DFT results

compound	space group	case	method	remark	result
K3VO10S2	P21	-	r2SCAN	-	elastic constant (C44) 11.3 GPa; elastic constant (C55) 10.4 GPa; elastic constant (C66) 12.0 GPa; elastic constant (C15) -3.1 GPa; elastic constant (C25) 2.6 GPa; elastic constant (C35) -5.0 GPa
Li6CuB4O10	P-1	-	r2SCAN	-	vibrational free energy (50 K) 101 meV/atom; vibrational free energy (100 K) 100 meV/atom; vibrational free energy (200 K) 94 meV/atom; vibrational free energy (298 K) 83 meV/atom; vibrational free energy (600 K) 18 meV/atom; vibrational free energy (1000 K) -118 meV/atom
ZnSr2O3	Pnma	holes	HSE06 + SOC	-	Seebeck coefficient at 600 K (doping 1e+18 per cm³) 763 μV/K; Seebeck coefficient at 600 K (doping 1e+19 per cm³) 565 μV/K; Seebeck coefficient at 600 K (doping 1e+20 per cm³) 368 μV/K; Seebeck coefficient at 600 K (doping 1e+21 per cm³) 184 μV/K
HfYF7	P21	-	r2SCAN	-	highest polar longitudinal frequency 648 cm-1
Ba2GeTe2Se2	P21/m	holes	HSE06 + SOC	-	highest power factor over relaxation time (300 K) 3.1 ×10¹⁰ W/(m K² s); highest power factor over relaxation time (600 K) 8.1 ×10¹⁰ W/(m K² s); highest power factor over relaxation time (900 K) 13 ×10¹⁰ W/(m K² s)
BaSiB2Se6	P1	-	r2SCAN	signs depend on the cell's orientation	piezoelectric stress coefficient (e31) -0.01 C/m²; piezoelectric stress coefficient (e32) 0.07 C/m²; piezoelectric stress coefficient (e33) 0.51 C/m²; piezoelectric stress coefficient (e34) 0.02 C/m²; piezoelectric stress coefficient (e35) 0.19 C/m²; piezoelectric stress coefficient (e36) 0.14 C/m²
NbBaSbO6	P-31c	-	r2SCAN	-	vibrational free energy (50 K) 65 meV/atom; vibrational free energy (100 K) 63 meV/atom; vibrational free energy (200 K) 51 meV/atom; vibrational free energy (298 K) 32 meV/atom; vibrational free energy (600 K) -61 meV/atom; vibrational free energy (1000 K) -241 meV/atom
CdCu2GeTeSe3	Cm	-	r2SCAN + SOC	The undoped crystal's own electrons and holes change the coefficient by 10 μV/K or more up to 10¹⁸ per cm³ at 300 K, up to 10¹⁹ at 600 K and up to 10²⁰ at 900 K, and the second set's often at heavier doping and lower temperature too. Those values, of which some even have their sign reversed, hang on the gap, and on giving electrons and holes the same relaxation time. r2SCAN usually makes a gap too narrow. HSE06 gives these bands a gap of 0.72 eV	undoped Seebeck coefficient with scattering by density of states (300 K) -164 μV/K; undoped Seebeck coefficient with scattering by density of states (600 K) -82 μV/K; undoped Seebeck coefficient with scattering by density of states (900 K) -55 μV/K